Computed values

Within r2SCAN+rVV10, the reaction Na-O + NH3 → Na-NH2 + H-O of one molecule with one Na-O bond in Na$_{2}$Si$_{2}$O$_{5}$ glass (representative site with a 2.33 Å Na–O bond, target Na bound to 5 O, leaving O bound to 1 Si and 3 Na inclined at 94°, 101° and 113° to the bond, initial state with the molecule adjacent) (remark: a learned potential made the glass; other bonds change too) is found to have a distance of the departing oxygen atom from the attacked sodium atom of 2.25 Å, a d(Na–N) between the attacked atom and the N from the molecule of 2.66 Å, a N–H distance (N from the molecule, H the transferred atom) of 1.03 Å and a distance of the transferred hydrogen atom from the leaving oxygen atom of 4.28 Å. the reaction Cu(cyclo[CCH2CH2CHCHCH2CH2CH])(hfac)* → Cu(hfac)* + cyclo[CCH2CH2CHCHCH2CH2CH]* on Al/Cu-terminated θ-CuAl2(101) (hfac: hexafluoroacetylacetonate) was studied in r2SCAN+rVV10//rev-vdW-DF2 (remark: the same calculation in rev-vdW-DF2 missed its lab check; the saddle has no imaginary mode on a rigid slab; the barrier may be too low, as DFT didn't follow the whole path), where its barrier height from the adsorbed reactant to the transition state equals 0.22 eV. An In vacancy with added 2 H (charge +1; 1.5 Å into the amorphous In3GaZn2O8 from the interface; nearest its centre are Zn at 1.3 Å, O at 1.3 Å and H at 1.6 Å) in a stack of amorphous Al$_{2}$O$_{3}$ on an amorphous In$_{3}$GaZn$_{2}$O$_{8}$ substrate was studied in PBEsol on HSE06 geometries (remark: atoms' shifts narrowly missed their lab check; one small model of the interface; includes a wider rearrangement of the stack), where its defect-induced initial-state Zn 2p core-level shift for one atom 1.3 Å from the defect center equals 0.36 eV, its defect-induced initial-state O 1s core-level shift for one atom 1.3 Å from the defect center equals 1.08 eV, its defect-induced initial-state O 1s core-level shift for one atom 2.1 Å from the defect center equals -0.37 eV, its defect-induced initial-state O 1s core-level shift for one atom 2.4 Å from the defect center equals 1.56 eV, its defect-induced O 1s BE shift without final-state effects (one atom 2.9 Å from the defect center, lower signed value of the 2 site types there) equals 1.19 eV and its defect-induced initial-state O 1s binding-energy shift for one atom 2.9 Å from the defect center (higher-valued of 2 site types at that distance) equals 1.90 eV. The reaction Si-O + NH3 → Si-NH2 + H-O of one molecule with one Si-O bond in densified form of amorphous SiO$_{2}$ (representative scissile bond of 1.61 Å, attacked Si center 4-fold coordinated by O, departing O 2-fold by Si with a bond angle of 148°) was studied in r2SCAN on r2SCAN+rVV10 geometries (remark: not checked against measurements; the glass is a bond-switching model), where its encounter complex energy relative to the infinitely separated molecule and glass equals 0.09 eV. Within r2SCAN+rVV10//rev-vdW-DF2, SiH$_{3}$CH$_{3}$* dissociation into SiH$_{2}$CH$_{3}$* and H* on Si-terminated TaSi$_{2}$(10$\bar{1}$2) with 9.2 preadsorbed Cl atoms per nm² (surface cell area 1.53 nm²) (remark: the same calculation in rev-vdW-DF2 missed its lab check on clean surfaces' barriers; the surface itself rearranges; the layer has a lower arrangement that the search missed; the layer rearranges into a higher form than its reference, and a lower one may exist; may include a further rebuilding of the surface; the layer is metastable) is found to have a barrier height from the adsorbed reactant to the transition state of 1.00 eV. Within RPBE, Nb at the coincidence interface of Mo(110) with N-terminated WC-type TaN(0001) (one solute atom per 1.05 nm², matched at 15:14 surface cells, rotated by 0.4°, TaN strained by 1.4% and -0.7%) (remark: not checked against measurements; an idealized interface, with no sites tried inside the TaN) is found to have a segregation energy at the most stable site, relative to a substitutional site in bulk Mo (negative = favorable segregation) of -0.59 eV. Within r2SCAN on r2SCAN+rVV10 geometries, an I atom (bonded to 2 Ta of the surface) of reacted HI (split into I (on Ta) and H (on Ta)) on clean cubic TaN(100) in a distorted geometry (θ = 0.65 nm⁻²) (remark: the thin slab distorts; the surface is metastable, as it has a lower form; other products may be lower) is found to have a Bader charge on I in the ground state of -0.55 e, a Bader charge of I with the core hole (hole charge included) of 0.00 e and a ΔN$_{Bader}$ of the adsorbate (core-hole state minus ground state, overestimates charge transfer) of 0.45. Within TASK on r2SCAN geometries, heavily H-doped In$_{2}$O$_{3}$ (Ia-3) with 1.04% substitution on the O sublattice (4.8×10²⁰ cm⁻³) (periodic neutral impurities, r2SCAN lattice of the undoped host, spin-orbit coupling neglected) (remark: the same calculation in HSE06 missed its lab check) is found to have a Burstein–Moss shift ΔE$_{BM}$ (undoped host, rigid bands, same electron concentration) of 0.768 eV, an optical effective mass m*$_{opt}$ from rigidly filling the undoped host's conduction band with as many electrons of 0.345 m₀ and an unscreened intraband plasma energy ħω_p of the dopant-free host with the Fermi level rigidly shifted to the same electron density of 1.38 eV. Within optB88-vdW//rev-vdW-DF2, the CH$_{2}$NH–H bond-breaking step CH$_{2}$NH$_{2}$* → CH$_{2}$NH* + H* on Al-terminated D023-ZrAl$_{3}$(110) (remark: not checked against measurements) is found to have a reaction energy with each species adsorbed separately of 0.22 eV. Within HSE06, C on O's site next to Sc on Zr's site in monoclinic ZrO2 (P21/c) (charge +1, spin 1, on the O site with 3 Zr at a mean 2.09 Å, about C1 symmetry, nucleus: Zr with 6 O at 2.10 to 2.23 Å and 1 C at 2.37 Å, 2.37 Å from the atom with the most spin) (remark: the isotropic part is numerically unsure by about 3 MHz; the isotropic part lacks core polarization) is found to have a ⁹¹Zr Fermi contact term A$_{iso}$ of -35.8 MHz. A Ga atom (bonded to 4 O at 1.84 to 1.91 Å) in amorphous In-Ga-Zn oxide (In:Ga:Zn = 2:1:3) (defect-free, quenched sample 7) was studied in LAK on r2SCAN geometries (remark: such values missed their lab check; a learned potential made the glass), where its ⁷¹Ga quadrupolar coupling constant C_Q equals 14.3 MHz. Within DD-PBE0 on HSE06 geometries, Cr on Ga's site in zinc-blende GaAs (F-43m) (charge 0, spin 3/2, about C3v symmetry, nucleus: As with 4 Ga at 2.45 Å, 6.25 Å from the atom with the most spin, mean of 3 alike) (remark: rough, as it's sensitive to the k-mesh) is found to have an eQV_zz/h at the ⁷⁵As nucleus of 5.26 MHz. Within LAK on r2SCAN geometries, α-Ga2O3 (R-3c) with Zr on 3.12% of the Ga sites (1.3×10²¹ cm⁻³) (periodic array of neutral dopants, at the undoped r2SCAN lattice, no spin-orbit coupling) (remark: the same calculation in HSE06 missed its lab check) is found to have a Fermi level position with respect to the valence band edge (E$_{F}$ − E$_{v}$) of 5.168 eV, an optical m* for n-type carriers of 0.468 m₀ and an unscreened plasma frequency of 1.95 eV. Cl transport along the coincidence interface of Cu(111) with TaN(0001) of WC type, N-terminated (4:3 surface unit cells, twist angle 30°, in-plane strain in TaN of -0.6% and -0.6%) was studied in PBEsol (remark: the same calculation in r2SCAN missed its lab check; an idealized interface), where its Q along [$\bar{1}$01] (formation + migration) equals 0.88 eV, its Q along [1$\bar{2}$1] (formation + migration) equals 0.88 eV, its change in diffusion activation energy from bulk to boundary (direction of lowest activation energy) equals -0.72 eV and its segregation-corrected activation energy difference, Q$_{gb}$ + E$_{seg}$ − Q$_{bulk}$ (easiest direction) equals -0.93 eV. Within RPBE//r2SCAN+rVV10, the reaction O(g) → O(surface) on Nb(110) surface carrying 1.1 adsorbed oxygen atoms per nm², with no termination before adsorption (0.92 nm² surface cell) (remark: r2SCAN+rVV10 missed its lab check) is found to have an integral reaction energy at this coverage, averaged from zero coverage of -7.31 eV. An O atom (neighbours Zn at 2.01 Å (which has 4 O), Zn at 2.01 Å (5 O), In at 2.09 Å (5 O), Zn at 2.10 Å (4 O)) in amorphous ternary oxide containing indium and zinc in a mole ratio of 1 to 3 (defect-free quenched configuration #6, spectral broadening 1 eV, measured ZnO peak used as the energy calibration standard) was studied in LAK with a full core hole on r2SCAN geometries (remark: such values missed their lab check; a learned potential made the glass), where its energy position of peak 5 of 5 in the O K-edge X-ray absorption near-edge structure equals 547.0 eV. Within r2SCAN, Ru diffusion along the coincidence interface of Cu(111) with bcc Ta(110) (CSL-type match of 14:10 surface cells, in-plane rotation 10.2°, Ta strain 3.1% and -2.7%) (remark: this method missed its lab check; an idealized interface) is found to have an excess energy of Ru on a substitutional site over the most favorable Ru configuration there of 0.00 eV. Within r2SCAN+rVV10, AsH$_{3}$ on anatase TiO$_{2}$(101) with a fluorinated surface of 5.2 terminal F and 5.2 bridging F per nm² (0.86 intact molecules per nm²) is found to have a surface distortion energy of 0.01 eV, an adsorbate contribution to the deformation energy of 0.00 eV, an E$_{int}$ between the deformed adsorbate and surface of -0.23 eV, a ΔE$_{c}$,nl on adsorption (nonlocal dispersion term) of -0.14 eV, a ΔE$_{ZPE}$ on adsorption of 0.02 eV and a harmonic wavenumber of the highest-frequency adsorbate mode of 2209 cm⁻¹. Within PBEsol on r2SCAN geometries, Ga_i in amorphous Y$_{2}$O$_{3}$ (defect charge +1, E$_{F}$ at mid-gap, mean over cells (lowest-energy site in each)) (remark: not checked against measurements; a learned potential made the glass; the glass settled further in some cells) is found to have a heat of solution relative to bulk Ga of -0.17 eV and an E$_{sol}$ (ref. free Ga atom) of -3.24 eV. Within HSE06 ΔSCF, an O atom (bonded to 2 Al at 1.68 to 1.74 Å with an angle of 125°; 2.1 Å from the defect's centre; 1.7 Å into the amorphous Al2O3 from the interface) at an O vacancy (charge +2; 0.5 Å into the amorphous Al2O3 from the interface) in a stack of amorphous Al$_{2}$O$_{3}$ on an amorphous SiO$_{2}$ substrate (remark: atoms' shifts narrowly missed their lab check; one small model of the interface; includes a wider rearrangement of the stack) is found to have a core-level shift (CLS) of O 1s from its mean binding energy inside the pristine (defect-free) amorphous Al$_{2}$O$_{3}$ of -1.00 eV. Within HSE06-D3(BJ)//r2SCAN+rVV10 with a ωB97M-V cluster correction, the reaction N-H* + WF6 → N-WF5* + HF (first ligand exchange) on (10$\bar{1}$0) surface of β-Si$_{3}$N$_{4}$ covered with NH$_{2}$ (4.5 nm⁻²) and NH (4.5 nm⁻²) (1.32 nm² supercell) (remark: not checked against measurements; other bonds change too) is found to have a reaction energy after byproduct desorption, relative to the separated reactants of -1.00 eV, an energy change on going from infinitely separated reactants to surface-bound products, before any desorb of -1.51 eV and a desorption energy of the gas-phase product of 0.51 eV. Within PBEsol on r2SCAN geometries, amorphous W$_{50}$Si$_{20}$N$_{30}$ with one W atom replaced by Na (average over sites) (remark: not checked against measurements; a learned potential made the glass; only 1 site gave a value; sites were chosen for an easy hop of the host's atom) is found to have an energy barrier for hopping into an adjacent W vacancy of 0.74 eV. The etch step *Hf + *OH + HF(g) + NH3(g) → *Hf-F + H2O(g) + NH3(g) (HF turning OH into H2O, with NH3 as the proton's relay) on aminated monoclinic HfO2(001), with 3.8 bridging NH2 and 3.8 bridging OH per nm² (1.06 nm² cell) was studied in RPBE//r2SCAN+rVV10 (remark: not checked against measurements; a higher saddle may lie on the way; other bonds change too; the barrier may be largely the molecule's release from another site; the path doesn't form the gaseous product; the surface is metastable, as it has a lower form), where its overall barrier height with desorption, max(E$_{j}$ − E$_{i}$) for state j after state i equals 0.54 eV. gaseous HfH4 (name: hafnium tetrahydride) was studied in r2SCAN-D4//ωB97X-D3(BJ), where its AEA equals 0.58 eV. Within PBEsol on HSE06 geometries, a complex of a substitutional sulfur dopant and a substitutional magnesium dopant in cubic diamond (carbon) (charge +1, spin 1/2, about C3v symmetry, nucleus: C with 4 C at 1.51 to 1.55 Å, 2.31 Å from the atom with the most spin, mean of 6 alike) is found to have a carbon-13 contact hyperfine coupling of 7.08 MHz, an axial component b of the carbon-13 hyperfine tensor (A∥ = a + 2b) of 1.27 MHz and a spin density integrated over the atom's Voronoi cell of 0.010 electrons. Within PBEsol on r2SCAN+rVV10 geometries, a superlattice of alternating (111) layers of perovskite SrTiO$_{3}$ and BaZrO$_{3}$ (alternating 2 and 2 cation layers, stress-free, space group P1, pseudocubic axes with a ≤ b ≤ c) (remark: this method missed its lab check) is found to have an optical dielectric constant ε$_{opt}$ (E ∥ a) of 5.55, a high-frequency relative permittivity ε$_{∞}$ in the b direction of 5.55 and an ε$_{∞}$ along c of 5.55. Within LAK on r2SCAN geometries, a Zn atom (bonded to 4 O; 3.84 Å from the defect) at an O vacancy holding one H (charge +1; as H on metal; the missing O was bonded to 1 In and 2 Zn; nearest metals Zn at 1.7 Å, Zn at 1.9 Å, In at 2.2 Å, Zn at 3.3 Å and Zn at 3.5 Å) in amorphous ternary oxide containing indium and zinc in a mole ratio of 1 to 1 (remark: such values missed their lab check; a learned potential made the glass) is found to have a ⁶⁷Zn NMR quadrupolar coupling parameter C_Q of 24.2 MHz. Within RPBE, a single Zr adatom at a triangular-microfacet step edge (B step) on the (111) face of Al (remark: the same calculation in r2SCAN+rVV10 missed its lab check on metal adatoms; the adatom is metastable, as it's lower once it enters or rearranges the surface) is found to have an atomic adsorption energy at the ascending step edge, relative to the free atom (negative if bound) of -4.984 eV. Within r2SCAN+rVV10, ferroelectric t-KNbO$_{3}$(001) (P4mm) between (001)-oriented iron plates with no voltage across them (thickness 17 cation planes, NbO$_{2}$ on both faces, bcc Fe strained to fit the film, abrupt monodomain, plane 1 at the interface the polarization points away from) (remark: not checked against measurements) is found to have a layer-resolved out-of-plane cation–anion polar shift (cation layer 1) of 0.07 Å, a layer-resolved out-of-plane cation–anion polar shift (cation layer 2) of 0.08 Å, a layer-resolved out-of-plane cation–anion polar shift (cation layer 3) of 0.09 Å, a layer-resolved out-of-plane cation–anion polar shift (cation layer 4) of 0.06 Å, a layer-resolved out-of-plane cation–anion polar shift (cation layer 5) of 0.09 Å and a layer-resolved out-of-plane cation–anion polar shift (cation layer 6) of 0.05 Å. Within spin-polarized r2SCAN+rVV10 on geometries relaxed without spin, an MFM capacitor at V = 0 (film: Pca21 Hf$_{0.5}$Zr$_{0.5}$O$_{2}$ (001), both electrodes: TiN (111) with N termination) (8 cation planes thick, ordered alloy, rock-salt TiN strained to fit the film, abrupt single-domain model, polarization counted from cubic fluorite, with 1 O added for each outermost cation at its top interface, at the top electrode) (remark: the same calculation in r2SCAN+rVV10 missed its lab check; an electrode reconstructed; sensitive to spin; includes any change in the interface's bonding) is found to have a change in the interfacial barrier E$_{C}$ − E$_{F}$ on ferroelectric switching (P away from minus toward the electrode) of 1.43 eV. The recoil ejection of Cl from the surface of Si(100)(2×1) with H–Si–Si–H dimers after taking up 5.1 × 10¹⁴ HCl/cm² (kick along the outward normal to the Cl atom, which has 1 Cl-Si bond to the surface and is outermost, 1.18 nm² cell at 0 K, one trajectory after a recoil of 4.585 eV, the departing fragment being the kicked atoms with any ligands that hung on them, less any that have broken away) was studied in r2SCAN molecular dynamics, where its normal-component kinetic energy of the leaving fragment at 297.62 fs equals 0.34 eV and its normal-component kinetic energy of the leaving fragment at 471.42 fs equals 0.01 eV. Within r2SCAN+rVV10, anatase TiO2 with 2 La for Ti and 1 W for Ti in 8 formula units (lowest arrangement found, stress-free, space group P1, the ideal anatase cell's axes a ≤ b) (remark: this method missed its lab check; the anatase cell is probably only metastable; the anatase cell is partly reconstructed; another form of the cell is lower in this method) is found to have a soft TO mode frequency for E ∥ a of 498 cm⁻¹, a polar soft-mode frequency ω$_{SM}$ along b of 173 cm⁻¹, an ω$_{soft}$ (E ∥ c) of 373 cm⁻¹, an a-axis soft-mode contribution normalized to the a-axis ionic dielectric constant of 0.13 and a fractional soft-mode contribution to ε$_{ion}$ along c of 0.08.